Simulation summary

FeB-type TiSi(010) / 3.1 O atoms nm⁻² / FeB-type TiSi(010), listed from the bottom up, close-packed rows parallel
functional: PBEsol + Landauer transport
remark: the same calculation in r2SCAN missed its lab check on sharp joins of pure metals; an idealized interface; a lower structure may exist
ASR (area-specific resistance): 2.36 fΩ m²
electron reflection coefficient R (mean): 37.9 %
Landauer conductance per unit area: 0.1605 ×10¹⁵ S/m²

*CH₃C(O)CC(CH₃)O + *O → *CH₃C(O)CC(CH₂)O + *OH on Mo(110)
functional: rev-vdW-DF2
remark: this method missed its lab check
E_act vs. separately adsorbed reactants: 1.37 eV

Ge [Fd-3m], Ti on Ge's site at the intrinsic stacking fault on (111), charge 0, relative to its site in the bulk
functional: PBEsol on rescaled r²SCAN geometries (VASP)
remark: not checked against measurements
E_site at d = 0.4 Å from the fault center (hexagonal layer): -0.201 eV
E_site at d = 2.9 Å from the fault center (hexagonal layer): -0.150 eV

Al(CH₃)₃I* -> Al(CH₃)₃* + I* on γ-TiAl(110) with Al termination
functional: optB88-vdW//rev-vdW-DF2
remark: this method puts whole depositions too far uphill
reaction energy with each species adsorbed separately: -0.21 eV

freestanding (110)-oriented tetragonal ZrO₂ (P42/nmc) thin film with a thickness of 6 cation layers, indexed on a 3.6 × 3.6 × 5.2 Å cell, bare
functional: one-shot HSE06 on r²SCAN+rVV10 orbitals and geometries
remark: this method missed its lab check; it may have no barrier to the lower form; only metastable; the k-mesh can miss a band edge
ionization energy from the bulk VBM averaged over both surfaces: 8.82 eV

dissociation step *CHOH → *CH + *OH on the (110) facet of NiAl terminated by both Al and Ni
functional: harmonic transition-state theory on rev-vdW-DF2
remark: this method missed its lab check on barriers
lg(k_fwd/s⁻¹) at 200 °C: 11.1
lg(k_fwd/s⁻¹) at 300 °C: 11.5
lg(k_fwd/s⁻¹) at 400 °C: 11.8
log10 of the reverse rate coefficient in s⁻¹ per surface site at 300 °C, for unit coverages of the reacting species: -0.3

the aqueous cleavage of the Ge-H bond of Ge(SiH3)3-H (a cluster model of SiGe) by water, 3 further explicit waters, in pure water, direct path with no adduct
functional: ωB97M-V/C-PCM//B3LYP-D4
remark: this method missed its lab check
G_rel of the reactant complex (RC) at 25 °C, with the infinitely separated reactants set to zero: 26.7 kJ/mol
activation free energy ΔG‡ for Ge–H scission with Ge–O bond formation and H transfer at 25 °C (referenced to infinitely separated reactants): 219.5 kJ/mol
free energy of the product complex with respect to the isolated reactants at 25 °C: 38.5 kJ/mol

0°-aligned WS₂ bilayer undergoing interlayer slip from AbA-BcB to AbA-CaC stacking, at -2% biaxial strain, sites lettered from the bottom, anions in capitals
functional: rev-vdW-DF2
remark: not checked against measurements
in-plane lattice parameter a constrained to the monolayer value with the stated strain applied: 3.107 angstrom
change in the electrostatic potential step (top vacuum minus bottom vacuum): 107.5 mV
switchable 2D polarization (half the absolute change in out-of-plane dipole moment per unit area): 0.476 pC/m
2D elastic coefficient C11 for an individual layer: 174.6 N/m
2D elastic coefficient C12 for an individual layer: 35.4 N/m

adlayer of NiCp on Ni/Si-terminated NiSi(111), 1.16 nm² cell
functional: optB88-vdW//rev-vdW-DF2
remark: not checked against measurements; a forced packing, past saturation
average formation energy per adsorbate with respect to solid Ni, CH₄ gas and H₂ gas, 5.2 adsorbates/nm²: 5.42 eV

amorphous HfO2 on monolayer WS2, O atom (bonded to 1 H at 0.97 Å and 3 Hf at 2.42 to 2.49 Å; 1.8 Å into the amorphous HfO2 from the interface) in a stack
functional: r²SCAN ΔSCF on HSE06+D3(BJ) geometries
remark: atoms' shifts narrowly missed their lab check; one small model of the interface
O 1s core-level shift with respect to the mean binding energy in the a-HfO₂ interior: 1.84 eV

the aqueous equilibrium [Cu(H3SiO4)(H2O)5]⁺ ⇌ [Cu(H3SiO4)(OH)(H2O)3] + H2O + H⁺, ligand, in any protonation state: silicate
functional: r²SCAN-D4/SMD//B3LYP-D4 with 12 explicit outer waters
remark: the same calculation in ωB97M-V/SMD missed its lab check; the method's mean absolute error on like measurements is 2.6 log units
pKa (25 °C): 4.6

the gas-phase dissociative electron attachment e⁻ + SiF(NH2)2 → SiF(NH2)⁻ + NH2
functional: CCSD(T)//ωB97X-D3(BJ)
remark: not checked against measurements
thermodynamic threshold energy at 0 K: 2.79 eV

aqueous cleavage of the Si-As bond of SiH2(OH)-AsH2 (a cluster model of arsenic-doped silicon) by OH⁻, 3 further explicit waters, etchant at 1 mol/L, associative path
functional: DLPNO-CCSD(T)/CBS//B3LYP-D4 plus ωB97M-V/SMD solvation
remark: this method missed its lab check
G_rel of the reactant complex (RC) at 25 °C, with the infinitely separated reactants set to zero: -15.4 kJ/mol
ΔG at 25 °C from the separated reactants to the first transition state (Si–O bond formation with hydrogen transfer): 45.3 kJ/mol
Gibbs free energy of the first intermediate (adduct) relative to the separated reactants at 25 °C: -2.3 kJ/mol
ΔG of the second intermediate vs. separated reactants (bond broken, new group bound to the center, 25 °C): -36.7 kJ/mol
Gibbs free energy of TS3 (H transfer) relative to the separated reactants at 25 °C: -15.1 kJ/mol
free energy of the product complex with respect to the isolated reactants at 25 °C: -73.8 kJ/mol

gas-phase ion-pair formation e⁻ + AlF3(OMe2) → AlF3⁻ + Me2O⁺ + e⁻
functional: r²SCAN-D4//ωB97X-D3(BJ)
remark: not checked against measurements
thermodynamic threshold energy at 0 K: 9.94 eV

Ga_i in amorphous Ta₄N₅, relaxed from the largest voids, mean over sites
functional: r2SCAN
remark: a learned potential made the glass
Bader charge of Ga at the transition state of the easiest hop: 0.66 e
Bader volume of Ga at the saddle point of the lowest-barrier hop: 13.7 Å3
magnetic moment of Ga at the saddle point of the jump with the lowest migration barrier: 0.0 Bohr magnetons
shortest interatomic distance to Ga at the saddle point of the minimum-barrier jump: 1.99 angstrom

AlN(0001) with NH₂ and NH₃ coadsorbed in a 3:1 ratio and occupying all top-layer Al sites, band of the rock of NH2 bonded to Al (mixed with the torsion of NH2 bonded to Al; the 2nd highest in wavenumber of 3 such; 2 modes per cell), 1.0 nm² cell
functional: rev-vdW-DF2
remark: the slab has an unscreened polarization field
harmonic vibrational frequency (intensity-weighted average): 759 1/cm

wurtzite AlN doped with 4.17% Sc on the cation sites, stress-free, one quasi-random Al46Sc2N48 cell, uniform polarization reversal through the layered hexagonal structure
functional: PBEsol
half the switched polarization along c: 131.3 μC/cm2

reduced-density amorphous InGaZnO₄ (ρ = 5.24 g cm⁻³), O atom (bonded to 1 In, 1 Ga and 1 Zn; 2.87 Å from the defect) at interstitial H (charge -1; as H on metal; nearest metals Ga at 1.6 Å, Ga at 1.8 Å, Ga at 2.6 Å, Zn at 2.7 Å and Zn at 3.4 Å)
functional: HSE06 on r²SCAN geometries
remark: such values missed their lab check; a learned potential made the glass; usually not the lowest form at this charge
electric quadrupole coupling constant C_Q of the O-17 nucleus: 4.29 MHz

gas-phase ion-pair formation e⁻ + Mo(NtBu)2Cl → Mo(NtBu)2⁺ + Cl⁻ + e⁻
functional: ωB97M-V//ωB97X-D3(BJ)
remark: not checked against measurements
thermodynamic threshold energy at 0 K: 7.43 eV

clean RuAl(110), surface Ru atom (bonded to 6 Al and 4 Ru, and to C and Pt of the adsorbate; 0.2 Å above the adsorbate-free surface's top heavy atom) beside reacted Pt(MeCp)Me3 (split into C8H12Pt (on Al and Ru), CH3 (on Al and Ru) and H (on Ru)), coverage 1.00 per nm²
functional: r²SCAN ΔSCF on r²SCAN+rVV10 geometries
remark: its lab check passed, but had no case like this; other products may be lower
ruthenium 3d5/2 core-electron binding energy shift (ΔCEBE) from the same level in the substrate: 0.33 eV
Ru 3d5/2 CLS in the initial-state approximation, relative to the substrate peak: 0.42 eV
Ru 3d5/2 core-level shift from the substrate line (final-state part only): -0.09 eV

Ba-substituted perovskite SrTiO₃ (3 Ba on Sr sites per 4 formula units), lowest arrangement found, (111) film at +2% biaxial strain, space group Pm
functional: r²SCAN+rVV10
remark: not checked against measurements; for one orientation of the dopants
strain energy relative to the unstrained cell: 45.7 meV per formula unit
mean in-plane stress (positive for tension): 5.6 GPa

SiO₂ on the {0001} faces of 4H-SiC, interstitial C (charge -1; spin moment 1 μB; 3.1 Å into the 4H-SiC from the interface at the Si face (0001) of 4H-SiC; nearest its centre are C at 0.0 Å, C at 1.4 Å and Si at 1.8 Å) in a stack
functional: PBEsol on HSE06 geometries
remark: atoms' shifts narrowly missed their lab check; one small model of the interface
mean defect-induced chemical shift of the carbon 1s binding energy (initial state, 2 atoms at 3.1 Å from the defect centre): -0.21 eV
C 1s ΔBE due to the defect (initial state, single atom, r = 3.3 Å from the defect centre): -0.42 eV

Ta [Im-3m], free-standing 0.46 nm diameter [100] nanowire, 3 atoms per repeat, 300 K, current along the wire
functional: PBEsol + non-self-consistent spin-orbit coupling on rescaled r²SCAN geometries
remark: not checked against measurements; functionals differ widely on its moments; very sensitive to the Fermi level
Sharvin conductance at a Fermi-level offset of -0.2 eV: 3.78 G₀
Sharvin conductance at a Fermi-level offset of -0.1 eV: 3.72 G₀
Sharvin conductance at a Fermi-level offset of +0.1 eV: 1.96 G₀
Sharvin conductance at a Fermi-level offset of +0.2 eV: 1.15 G₀

polar o-HfO₂ co-doped on the cation sublattice with Al (6.25%) and Ta (6.25%), stress-free, one quasi-random Hf28Al2Ta2O64 cell
functional: r²SCAN+rVV10
⟨Z*⟩ of Al: 3.44 e
⟨Z*⟩ of Hf: 5.19 e
⟨Z*⟩ of Ta: 6.13 e
⟨Z*⟩ of O: -2.57 e

SiBrCl₃(a) → SiCl₃(a) + Br(a) on the Si-terminated (10-12) face of TaSi₂
functional: rev-vdW-DF2
remark: this method missed its lab check
energy barrier for the surface reaction from the adsorbed initial state: 0.39 eV
Ea,app (from the gas-phase reactant): -0.06 eV

CCH₂CHCCCH₂CHC(a) → CCHCH₂CCCHCHC(a) + H(a) on the Ir(111) facet
functional: RPBE//rev-vdW-DF2
remark: not checked against measurements
reaction energy with each species adsorbed separately: -0.25 eV

bare TiN(100), reaction Ru(EtCp)(dmpd) → Ru(EtCp)* + dmpd* (Ru(EtCp)(dmpd) = (2,4-dimethylpentadienyl)(ethylcyclopentadienyl)ruthenium) at a full inhibitor layer of butylphosphonic acid (bound by BuPO3H2 → PC4H10O3* + ½ H2; 5.6 per nm²), less one molecule per cell,, 1.78 nm² cell
functional: rev-vdW-DF2//r²SCAN+rVV10
remark: not checked against measurements; a surface atom is drawn up, over an unknown barrier; from a constrained structure, not a true saddle; its electronic state is in doubt
transition-state level, with the zero of energy at the separated reactants: 7.72 eV
activation energy Ea referenced to the adsorbed state: 8.32 eV
shift of the transition-state energy by the inhibitor, inhibited less uninhibited surface, each at its best site: 7.35 eV

clean strained Si(001)-(2×1), ε∥ = −3.0%, reaction Sb (second layer) + Si (top layer) → Sb (top layer) + Si (second layer) (direct exchange between the top two layers; the two bonded atoms swap places directly, with no adatom or vacancy to help), 2.22 nm² cell
functional: HSE06-D3(BJ)//r²SCAN+rVV10
remark: not checked against measurements
reaction energy: -1.23 eV

amorphous oxide with a metal composition of In:Ga:Zn = 1:2:1, In atom (bonded to 5 O; 3.97 Å from the defect) at interstitial H (charge -1; as H on metal; nearest metals Ga at 1.6 Å, Ga at 2.4 Å, Ga at 2.7 Å, Ga at 2.8 Å and Zn at 3.4 Å)
functional: LAK on r²SCAN geometries
remark: such values missed their lab check, which had only other elements; a learned potential made the glass; usually not the lowest form at this charge
¹¹⁵In quadrupolar coupling constant C_Q: -284 MHz

Ge-doped, O-deficient polar orthorhombic Pca2_1 Hf₀.₅Zr₀.₅O₂ with Ge on 6.25% of cation sites and uncompensated vacancies on 1.56% of O sites, stress-free, one quasi-random Hf15Zr15Ge2O63 cell, uniform polarization reversal with oxygen crossing the cation planes, through Pbcm
functional: r²SCAN+rVV10
V‡ per cation site: 32.74 Å3
calculated VBM–CBM gap (at the transition state): 3.19 eV

amorphous oxide with a metal composition of In:Ga:Zn = 1:3:2, O atom (bonded to 2 Ga and 1 Zn; 3.30 Å from the defect) at interstitial H (charge -1; as a hydroxyl; nearest metals Ga at 2.4 Å, Ga at 2.4 Å, In at 2.6 Å, In at 2.6 Å and Ga at 3.0 Å)
functional: HSE06 on r²SCAN geometries
remark: such values missed their lab check; a learned potential made the glass; it may ionize in a larger cell; metals trap two of the electrons, and in HSE06 such forms are almost never as stable as charge +1
electric quadrupole coupling constant C_Q of the O-17 nucleus: 4.18 MHz

gas-phase dissociative electron attachment e⁻ + Mg(vinyl)2 → Mg(vinyl)⁻ + C2H3
functional: r²SCAN-D4//ωB97X-D3(BJ)
remark: not checked against measurements
thermodynamic threshold energy at 0 K: 1.91 eV